Li2TiTeO6 (R3), Cd substituting for Li (3-fold site), 1 in 8 | HSE06 (remark: doubtful: it includes the strain energy of another functional's geometry) | ΔE_sub: 3.75 eV
Hf₃Pd₃Zn₂ (P6₃/mcm), Ni_Zn, 1 in 8 | HSE06 | ΔE_sub: 0.77 eV
Ti₄CuAl₅ (P3m1), Cd_Al (site 4 of 5), 1 in 20 | r²SCAN+D3(BJ)-ATM | ΔE_sub: 0.97 eV
ZrGe₂N₄ (R3m), Fe_Ge (3-fold site), 1 in 8 | LDA (remark: doubtful: it includes the strain energy of another functional's geometry) | ΔE_sub: 1.48 eV
rock-salt GaTe (Fm3̄m), Se_Te, 1 in 16 | LDA (remark: doubtful: it includes the strain energy of another functional's geometry) | ΔE_sub: -0.27 eV
In₃Ga₃P₂Sb₄ (Cm), Pb_In (site 1 of 3), 1 in 9 | LDA (remark: doubtful: it includes the strain energy of another functional's geometry) | ΔE_sub: 0.69 eV
BaSr₂AlO₄F (I4/mcm), Ca_Sr, 1 in 8 | PBEsol | ΔE_sub: -0.08 eV
L12 Ni₃Fe (Pm3̄m), Pd_Fe, 1 in 8 | vdW-DF-cx (remark: doubtful: it includes the strain energy of another functional's geometry) | ΔE_sub: 0.55 eV
InAlS2 (Ima2), Sn substituting for Al, 1 in 8 | PET-OMat-S (machine-learned potential) | ΔE_sub: 2.54 eV
InGaZnO₄ (R3m), Ta_Zn, 1 in 4 | r²SCAN+SOC (remark: doubtful) | ΔE_sub: 1.34 eV
Sc₂RuCo (P4/mmm), Pd_Co, 1 in 8 | MACE-MPA-0 (machine-learned potential) | ΔE_sub: -1.29 eV
c-Zr₃N₄, In_Zr, 1 in 12 | PBEsol | ΔE_sub: 6.10 eV
LiNbO3-type ZnGeO₃ (R3c), As_Ge, 1 in 8 | AM05 (remark: doubtful: it includes the strain energy of another functional's geometry) | ΔE_sub: 2.52 eV
InBi (P6₃mc), Sn_Bi, 1 in 18 | PET-OMAD-S (machine-learned potential) | ΔE_sub: 0.28 eV
Ga₄PAs₂Sb (P4̄m2), S_As, 1 in 8 | r2SCAN (remark: doubtful) | ΔE_sub: 0.46 eV
ZrTi₂N (Cmmm), Sn_Ti, 1 in 18 | HSE06 | ΔE_sub: 2.20 eV
WPt (Amm2), Co substituting for Pt (next to 4 Pt and 8 W), 1 in 18 | BEEF-vdW (remark: doubtful: it includes the strain energy of another functional's geometry) | ΔE_sub: 0.73 eV
α-Ti₂O₃, Sc_Ti, 1 in 16 | r2SCAN | ΔE_sub: -1.30 eV
Mg₂PN₃ (Cmc2₁), Co_Mg, 1 in 12 | PBEsol | ΔE_sub: 3.40 eV
V2GaC (P63/mmc), Fe substituting for Ga, 1 in 8 | r²SCAN+rVV10 | ΔE_sub: 1.07 eV
YCuAl (P31m), In_Al, 1 in 9 | HSE06 | ΔE_sub: 0.04 eV
A15 Ti₃Ir (Pm3̄n), Pd_Ti, 1 in 24 | PBEsol | ΔE_sub: -0.68 eV
Heusler MnCo₂Sn, W_Mn, 1 in 8 | r2SCAN | ΔE_sub: 0.69 eV
NbVSb₄ (Cm), Hf_Nb, 1 in 6 | HSE06 | ΔE_sub: -0.13 eV
In3GaP4 (R3m), Si substituting for P (site 4 of 8), 1 in 24 | SG4 (remark: doubtful: it includes the strain energy of another functional's geometry) | ΔE_sub: 1.68 eV
TaNb2VN4 (P-6m2), Cr substituting for V, 1 in 4 | PBEsol | ΔE_sub: 1.55 eV
Ca₂Ta₂O₇ (C2/m), Nb_Ta, 1 in 6 | SG4 | ΔE_sub: 0.33 eV
Ba2Au5As3 (C222), Zn substituting for Au (site 4 of 4), 1 in 15 | PET-OMAD-S (machine-learned potential) | ΔE_sub: -0.22 eV
RaB2SnO6 (R-3), S substituting for O, 1 in 18 | rMS-RPBEl (remark: doubtful: it includes the strain energy of another functional's geometry) | ΔE_sub: 3.17 eV
PdAl (P213), Ni substituting for Al, 1 in 16 | r2SCAN | ΔE_sub: 2.19 eV
RbFeSe₂ (C2/c), As_Se, 1 in 16 | HSE06 | ΔE_sub: 2.05 eV
GaAlPSb (Pm), Sn_Al (site 1 of 3), 1 in 12 | MACE-MPA-0 (machine-learned potential) | ΔE_sub: 0.84 eV